Within rVV10, ZrSn2S4Se2 (P3m1, trigonal) (-1.5% uniaxial strain along [11-20]) is found to have an energy relative to the unstrained structure of 1.794 meV per atom and an applied uniaxial stress (σ > 0 for tension) of -1.585 GPa.
Within PET-OMat-S (machine-learned potential), ordered Sn0.4Si0.4Ge0.2 (R3m, rhombohedral) (-2.4% uniaxial strain along [0001], other dimensions held) is found to have an energy relative to the unstrained structure of 5.557 meV per atom and an applied uniaxial stress (σ > 0 for tension) of -2.782 GPa.
ScZnAlO4 (R3m) (-3.6% uniaxial strain along [0001], other dimensions held) was studied in r2SCAN meta-GGA, where its energy relative to the unstrained structure equals 15.11 meV per atom and its applied uniaxial stress (σ > 0 for tension) equals -12.47 GPa.
Within DFT (PBEsol), K2HfTeO6 (Fm-3m, cubic) (-1.2% uniaxial strain along [001]) is found to have an energy relative to the unstrained structure of 2.152 meV per atom and an applied uniaxial stress (σ > 0 for tension) of -4.560 GPa.
BeGaAlTe4 (I-4, tetragonal) (-0.8% biaxial strain in the (001) plane) was studied in DFT (PBEsol), where its energy relative to the unstrained structure equals 0.906 meV per atom and its mean biaxial stress (tension positive) equals -0.564 GPa.
BaMgIn3 (I-4m2, tetragonal) (-1% biaxial strain in the (001) plane) was studied in SevenNet-0 (machine-learned potential), where its energy relative to the unstrained structure equals 0.654 meV per atom and its mean biaxial stress (tension positive) equals -0.341 GPa.
Rb4SSe (P4/mmm) (-0.5% biaxial strain in the (001) plane) was studied in r2SCAN meta-GGA, where its energy relative to the unstrained structure equals 0.194 meV per atom and its mean biaxial stress (tension positive) equals -0.151 GPa.
ZnSiN2 (zinc silicon nitride) (R3m, rhombohedral) (-1% biaxial strain in the (10-10) plane) was studied in BLYP+D3(BJ), where its energy relative to the unstrained structure equals 2.403 meV per atom and its mean biaxial stress (tension positive) equals -3.691 GPa.
chalcopyrite copper gallium sulfide (I-42d, tetragonal) (+1.5% biaxial strain in the (001) plane, other dimensions held) was studied in MS-PBEl, where its energy relative to the unstrained structure equals 3.377 meV per atom and its mean biaxial stress (tension positive) equals 2.396 GPa.
Within DFT-LDA, chalcopyrite zinc germanium nitride (+1% biaxial strain in the (001) plane, other dimensions held) is found to have an energy relative to the unstrained structure of 2.896 meV per atom and a mean biaxial stress (tension positive) of 4.061 GPa.
Within r2SCAN meta-GGA, vacancy-ordered double perovskite Rb2SnBr6 (Fm-3m) (+1.5% biaxial strain in the (001) plane) is found to have an energy relative to the unstrained structure of 0.762 meV per atom and a mean biaxial stress (tension positive) of 0.251 GPa.
GaTaO4 (Cmmm) (+2% uniaxial strain along [010]) was studied in MS2, where its energy relative to the unstrained structure equals 2.945 meV per atom and its applied uniaxial stress (σ > 0 for tension) equals 3.724 GPa.
SiC (silicon carbide) (P-6m2, hexagonal) (+0.5% uniaxial strain along [11-20]) was studied in DFT-LDA, where its energy relative to the unstrained structure equals 0.477 meV per atom and its applied uniaxial stress (σ > 0 for tension) equals 2.377 GPa.
Within r2SCAN+SOC, NaZnSeH (R-3m, rhombohedral) (+1.5% biaxial strain in the (11-20) plane) is found to have an energy relative to the unstrained structure of 1.723 meV per atom and a mean biaxial stress (tension positive) of 0.990 GPa.
Within r2SCAN meta-GGA, cubic BAs (F-43m) (-0.8% uniaxial strain along [110]) is found to have an energy relative to the unstrained structure of 0.920 meV per atom and an applied uniaxial stress (σ > 0 for tension) of -2.628 GPa.
In4Al2AsSb5 (P3m1) (+2% biaxial strain in the (0001) plane, other dimensions held) was studied in DFT (PBEsol), where its energy relative to the unstrained structure equals 8.710 meV per atom and its mean biaxial stress (tension positive) equals 2.104 GPa.